DFT results

detailed balance with unit sticking on rev-vdW-DF2 run on CH3CHO on Si-terminated CoSi2(111) (remark: this method missed its lab check on binding energies) finished: log10(k_des/s⁻¹) at 200 °C = 7.7, log10(k_des/s⁻¹) at 300 °C = 9.5, log10(k_des/s⁻¹) at 400 °C = 10.7
detailed balance with unit sticking on optB88-vdW//rev-vdW-DF2 run on Al(Me-amd)I2 adsorbed on Al-terminated θ-CuAl2(001), Me-amd: N,N'-dimethylacetamidinate (remark: the same calculation in rev-vdW-DF2 missed its lab check on binding energies) finished: log10(k_des/s⁻¹) at 200 °C = -0.6, log10(k_des/s⁻¹) at 300 °C = 3.3, log10(k_des/s⁻¹) at 400 °C = 6.0
detailed balance with unit sticking on r2SCAN+rVV10//rev-vdW-DF2 run on WCl3 surface species on an WSi2(112) slab (tetragonal, Si-terminated) (remark: the same calculation in rev-vdW-DF2 missed its lab check on binding energies) finished: log10(k_des/s⁻¹) at 200 °C = -37.9, log10(k_des/s⁻¹) at 300 °C = -28.2, log10(k_des/s⁻¹) at 400 °C = -21.4
detailed balance with unit sticking on rev-vdW-DF2 run on SiBr4 surface species on an MoSi2(112) slab (tetragonal, Si-terminated) (remark: this method missed its lab check on binding energies) finished: log10(k_des/s⁻¹) at 200 °C = 11.5, log10(k_des/s⁻¹) at 300 °C = 12.3, log10(k_des/s⁻¹) at 400 °C = 12.8
detailed balance with unit sticking on r2SCAN+rVV10//rev-vdW-DF2 run on CF3CHO adsorbed on Ru(0001) (remark: the same calculation in rev-vdW-DF2 missed its lab check on binding energies) finished: log10(k_des/s⁻¹) at 200 °C = -1.8, log10(k_des/s⁻¹) at 300 °C = 1.7, log10(k_des/s⁻¹) at 400 °C = 4.1
detailed balance with unit sticking on rev-vdW-DF2 run on SiBrCl3* on Si-terminated C54-TiSi2(111) (remark: this method missed its lab check on binding energies) finished: log10(k_des/s⁻¹) at 200 °C = 12.8, log10(k_des/s⁻¹) at 300 °C = 13.3, log10(k_des/s⁻¹) at 400 °C = 13.7
detailed balance with unit sticking on optB88-vdW//rev-vdW-DF2 run on CH2CCHC(CH2)OH adsorbed on Si-terminated PtSi(011) (axes b < a < c) (remark: the same calculation in rev-vdW-DF2 missed its lab check on binding energies) finished: log10(k_des/s⁻¹) at 200 °C = -12.7, log10(k_des/s⁻¹) at 300 °C = -7.3, log10(k_des/s⁻¹) at 400 °C = -3.5
detailed balance with unit sticking on optB88-vdW//rev-vdW-DF2 run on SiH2F2* on Mo(110) (remark: the same calculation in rev-vdW-DF2 missed its lab check on binding energies; some starts fell apart, so it may be short-lived) finished: log10(k_des/s⁻¹) at 200 °C = -4.1, log10(k_des/s⁻¹) at 300 °C = -0.5, log10(k_des/s⁻¹) at 400 °C = 2.0
detailed balance with unit sticking on rev-vdW-DF2 run on SiH2Cl2 adsorbed on Si-terminated IrSi(011) (axes b < a < c) (remark: this method missed its lab check on binding energies; some starts fell apart, so it may be short-lived) finished: log10(k_des/s⁻¹) at 200 °C = 11.6, log10(k_des/s⁻¹) at 300 °C = 12.3, log10(k_des/s⁻¹) at 400 °C = 12.8
detailed balance with unit sticking on rev-vdW-DF2 run on adsorbed AlH3(N(CH3)3) on RhAl(110) with Al/Rh termination (remark: this method missed its lab check on binding energies) finished: log10(k_des/s⁻¹) at 200 °C = -16.0, log10(k_des/s⁻¹) at 300 °C = -10.3, log10(k_des/s⁻¹) at 400 °C = -6.3
detailed balance with unit sticking on r2SCAN+rVV10//rev-vdW-DF2 run on (CH3)3CNH2* on Rh(111) (remark: the same calculation in rev-vdW-DF2 missed its lab check on binding energies; the slab's lower magnetic state isn't used) finished: log10(k_des/s⁻¹) at 200 °C = 0.0, log10(k_des/s⁻¹) at 300 °C = 3.0, log10(k_des/s⁻¹) at 400 °C = 5.0
detailed balance with unit sticking on r2SCAN+rVV10//rev-vdW-DF2 run on AlI3 adsorbate on the Al/Sc-terminated Al3Sc(111) facet (remark: the same calculation in rev-vdW-DF2 missed its lab check on binding energies) finished: log10(k_des/s⁻¹) at 200 °C = -9.5, log10(k_des/s⁻¹) at 300 °C = -5.0, log10(k_des/s⁻¹) at 400 °C = -1.8
detailed balance with unit sticking on r2SCAN+rVV10//rev-vdW-DF2 run on Ni(PF3)4 adsorbate on the Ni/Si-terminated NiSi(111) facet (remark: the same calculation in rev-vdW-DF2 missed its lab check on binding energies) finished: log10(k_des/s⁻¹) at 200 °C = 11.5, log10(k_des/s⁻¹) at 300 °C = 12.5, log10(k_des/s⁻¹) at 400 °C = 13.1
detailed balance with unit sticking on RPBE//rev-vdW-DF2 run on HfCl3 adsorbate on the Hf/N-terminated HfN(100) facet (remark: the same calculation in rev-vdW-DF2 missed its lab check on binding energies) finished: log10(k_des/s⁻¹) at 200 °C = -8.0, log10(k_des/s⁻¹) at 300 °C = -3.4, log10(k_des/s⁻¹) at 400 °C = -0.3
detailed balance with unit sticking on optB88-vdW//rev-vdW-DF2 run on AlBr2I adsorbed on an aluminum-terminated γ-TiAl(110) slab (remark: the same calculation in rev-vdW-DF2 missed its lab check on binding energies) finished: log10(k_des/s⁻¹) at 200 °C = -4.9, log10(k_des/s⁻¹) at 300 °C = -1.1, log10(k_des/s⁻¹) at 400 °C = 1.6
detailed balance with unit sticking on r2SCAN+rVV10//rev-vdW-DF2 run on Ir(EtCp)(chd) adsorbed on Ir(211), chd: 1,3-cyclohexadiene (remark: the same calculation in rev-vdW-DF2 missed its lab check on binding energies) finished: log10(k_des/s⁻¹) at 200 °C = -41.5, log10(k_des/s⁻¹) at 300 °C = -30.9, log10(k_des/s⁻¹) at 400 °C = -23.4
detailed balance with unit sticking on optB88-vdW//rev-vdW-DF2 run on HI adsorbed on Ru/Si-terminated CsCl-type RuSi(110) (remark: the same calculation in rev-vdW-DF2 missed its lab check on binding energies) finished: log10(k_des/s⁻¹) at 200 °C = 9.4, log10(k_des/s⁻¹) at 300 °C = 10.3, log10(k_des/s⁻¹) at 400 °C = 10.9
detailed balance with unit sticking on RPBE//rev-vdW-DF2 run on CH3NC(CH3)NCH2 on Al-terminated RuAl(100) (remark: the same calculation in rev-vdW-DF2 missed its lab check on binding energies) finished: log10(k_des/s⁻¹) at 200 °C = -4.6, log10(k_des/s⁻¹) at 300 °C = -0.4, log10(k_des/s⁻¹) at 400 °C = 2.5
detailed balance with unit sticking on optB88-vdW//rev-vdW-DF2 run on C2H2* on Si-terminated HfSi(210) (cell axes b < c < a) (remark: the same calculation in rev-vdW-DF2 missed its lab check on binding energies) finished: log10(k_des/s⁻¹) at 200 °C = -6.7, log10(k_des/s⁻¹) at 300 °C = -2.5, log10(k_des/s⁻¹) at 400 °C = 0.4
detailed balance with unit sticking on r2SCAN+rVV10//rev-vdW-DF2 run on AlH2F adsorbed on W(110) (remark: the same calculation in rev-vdW-DF2 missed its lab check on binding energies; some starts fell apart, so it may be short-lived) finished: log10(k_des/s⁻¹) at 200 °C = -23.1, log10(k_des/s⁻¹) at 300 °C = -16.2, log10(k_des/s⁻¹) at 400 °C = -11.4
detailed balance with unit sticking on rev-vdW-DF2 run on Al(N(CH3)2)Br2 adsorbed on Al-terminated Al3Ta(110) (remark: this method missed its lab check on binding energies) finished: log10(k_des/s⁻¹) at 200 °C = -10.8, log10(k_des/s⁻¹) at 300 °C = -5.7, log10(k_des/s⁻¹) at 400 °C = -2.2
detailed balance with unit sticking on optB88-vdW//rev-vdW-DF2 run on CH2CNH on Ni-terminated δ-Ni2Si(100), indexed with b < a < c (remark: the same calculation in rev-vdW-DF2 missed its lab check on binding energies) finished: log10(k_des/s⁻¹) at 200 °C = -2.0, log10(k_des/s⁻¹) at 300 °C = 1.4, log10(k_des/s⁻¹) at 400 °C = 3.8
detailed balance with unit sticking on optB88-vdW//rev-vdW-DF2 run on CH3CH2CH2CH3 adsorbate on the Al/Ni-terminated NiAl(110) facet (remark: the same calculation in rev-vdW-DF2 missed its lab check on binding energies) finished: log10(k_des/s⁻¹) at 200 °C = 11.2, log10(k_des/s⁻¹) at 300 °C = 11.8, log10(k_des/s⁻¹) at 400 °C = 12.3
detailed balance with unit sticking on r2SCAN+rVV10//rev-vdW-DF2 run on cyclo[CH(SiCl3)CHCHCHCH]/TaSi2(10-12) adsorption system (Si-terminated surface) (remark: the same calculation in rev-vdW-DF2 missed its lab check on binding energies) finished: log10(k_des/s⁻¹) at 200 °C = 4.1, log10(k_des/s⁻¹) at 300 °C = 6.7, log10(k_des/s⁻¹) at 400 °C = 8.5
detailed balance with unit sticking on rev-vdW-DF2 run on Mo/N-terminated β-Mo2N(001) with adsorbed HCl (remark: this method missed its lab check on binding energies; some starts fell apart, so it may be short-lived) finished: log10(k_des/s⁻¹) at 200 °C = 9.8, log10(k_des/s⁻¹) at 300 °C = 10.5, log10(k_des/s⁻¹) at 400 °C = 10.9
detailed balance with unit sticking on r2SCAN+rVV10//rev-vdW-DF2 run on Al(C2H5)Br2 on Al-terminated Al3Ti(110) (remark: the same calculation in rev-vdW-DF2 missed its lab check on binding energies; some starts fell apart, so it may be short-lived) finished: log10(k_des/s⁻¹) at 200 °C = -3.0, log10(k_des/s⁻¹) at 300 °C = 0.6, log10(k_des/s⁻¹) at 400 °C = 3.0
detailed balance with unit sticking on optB88-vdW//rev-vdW-DF2 run on SiCl3I* on Si-terminated TiSi(210) (cell axes b < c < a) (remark: the same calculation in rev-vdW-DF2 missed its lab check on binding energies) finished: log10(k_des/s⁻¹) at 200 °C = 7.4, log10(k_des/s⁻¹) at 300 °C = 8.9, log10(k_des/s⁻¹) at 400 °C = 9.9
detailed balance with unit sticking on rev-vdW-DF2 run on AlH2(hfac) adsorbed on Cu(111), hfac: hexafluoroacetylacetonate (remark: this method missed its lab check on binding energies; a bond is so stretched that an adsorbate may be little more than its pieces) finished: log10(k_des/s⁻¹) at 200 °C = 3.3, log10(k_des/s⁻¹) at 300 °C = 5.9, log10(k_des/s⁻¹) at 400 °C = 7.6